Computed values

We ran ωB97M-V/C-PCM//B3LYP-D4 on aqueous Ge-Si scission with F⁻ as the etching species (GeH<sub>2</sub>(SiH<sub>3</sub>)-SiH<sub>3</sub> cluster for SiGe) (microsolvated by 4 additional H2O, c(etchant) = 1 mol/L, direct path without an adduct) (remark: this method missed its lab check; ωB97M-V's barriers for Ge and SiGe are far above those from measured etch rates) and found that its Gibbs energy barrier at 25 °C (largest rise from the reactants or any minimum reached first) is 163.8 kJ/mol and its log10 of the Eyring rate per bond in s⁻¹ (25 °C, 1 mol/L of etchant) is -15.9.
When Ta impurity in the Σ17 (410)/[001] symmetrical tilt grain boundary of fcc Cu (Cu substitutional site, 2.2 Å off the boundary plane, 1 solute/0.79 nm²) is calculated with r2SCAN (remark: this method missed its lab check), the segregation energy from a substitutional site in bulk Cu (negative if bound) is -0.23 eV.
When the (v<sub>N</sub>–Zr<sub>Al</sub>) defect complex in wurtzite AlN (charge -1, spin 1/2, about Cs symmetry, nucleus: Al with 4 N at 1.87 to 1.90 Å, 5.3 Å from the atom with the most spin, mean of 2 alike) is calculated with HSE06 (remark: the sign means little, as η is near 1), the quadrupole coupling eQVzz/h of ²⁷Al is 2.13 MHz and the field-gradient asymmetry η is 0.96.
We ran RPBE on r2SCAN+rVV10 geometries on (001)-oriented polar orthorhombic HfO<sub>2</sub> (space group Pca2_1) between short-circuited titanium-terminated TiN(111) electrodes (8 cation planes thick, rock-salt TiN strained to fit the film, abrupt single-domain model, polarization counted from cubic fluorite, with 1/2 O added and 1/2 H added for each outermost cation at its top interface, polarized away from the top interface) (remark: not checked against measurements) and found that its shift of the top interface's electron barrier from the stoichiometric interface's is -0.02 eV.